With r²SCAN, we obtain for the ZrAu$_2$Al (1 1 0) surface (Fm$\bar{3}$m, cubic) (film 4.6 angstroms in thickness) an electronic density of states near the Fermi level (within about 0.2 eV) of 0.736 states/eV per atom.
Calculations on Ru$_3$Co$_2$Ni$_2$ (R$\bar{3}$m, rhombohedral) with GGA-PBEsol yield an electronic density of states near the Fermi level (within about 0.2 eV) of 1.416 states/eV per atom, a degree of spin polarisation around E$_F$ of -12.48 %, a modulus of rigidity (Hill average) of 148.5 GPa, a Young's modulus E in the Hill approximation of 375.1 GPa, an elastic constant C$_{11}$ of 500.5 GPa and an elastic constant C$_{12}$ of 181.8 GPa.
Calculations on a (010)-oriented film of Ni$_2$SnSb (film thickness ~10 Å, plane indexed on the ordered lattice, Au replacing the outermost Sn atoms) with GGA-PBEsol yield an electronic density of states near the Fermi level (within about 0.2 eV) of 0.610 states/eV per atom.
With r²SCAN, we obtain for the Yb$_5$Si$_3$ (10$\bar{1}$1) surface (P6$_3$/mcm, hexagonal) (film 7.1 angstroms in thickness) (remark: doubtful: the cells may differ in a second way, such as a distortion that only some of them made, so their differences needn't come from the stated change) an electronic density of states near the Fermi level (within about 0.2 eV) of 4.148 states/eV per atom.
With r²SCAN, we obtain for the TiCo (0 1 0) surface (Pnma, orthorhombic) (film 12.2 angstroms in thickness) an electronic density of states near the Fermi level (within about 0.2 eV) of 0.745 states/eV per atom.
With r²SCAN, we obtain for Ca2MgNi2 (Immm) an electronic density of states near the Fermi level (within about 0.2 eV) of 0.470 states/eV per atom.
With HSE12s, we obtain for the HfNb$_{11}$ (0 1 0) surface (Cmmm, orthorhombic) (film 20.9 angstroms in thickness) an electronic density of states near the Fermi level (within about 0.2 eV) of 1.169 states/eV per atom.
With HSE, we obtain for the (101) surface of Sc3RhCo2 (P4/mmm) (11.8 Å film) (remark: doubtful) an electronic density of states near the Fermi level (within about 0.2 eV) of 0.327 states/eV per atom.
Calculations on the La$_3$GeS$_2$ (11$\bar{2}$0) surface (P$\bar{3}$m1, trigonal) (film 10.6 angstroms in thickness) with optB86b-vdW yield an electronic density of states near the Fermi level (within about 0.2 eV) of 0.514 states/eV per atom.
Calculations on the (110) surface of AuCu4 (I4/m) (4.1 Å film) with LDA yield an electronic density of states near the Fermi level (within about 0.2 eV) of 0.267 states/eV per atom.
Calculations on the (100) surface of CeNi2P2 (I4/mmm) (5.8 Å film) with GGA-PBEsol yield an electronic density of states near the Fermi level (within about 0.2 eV) of 2.012 states/eV per atom.
Calculations on the ZrMnPt$_2$ (1 0 0) surface (I$\bar{4}$m2, tetragonal) (film 3.9 angstroms in thickness) with HSE yield an electronic density of states near the Fermi level (within about 0.2 eV) of 0.240 states/eV per atom, a degree of spin polarisation around E$_F$ of -1.30 % and a largest on-site spin moment of 4.569 μB.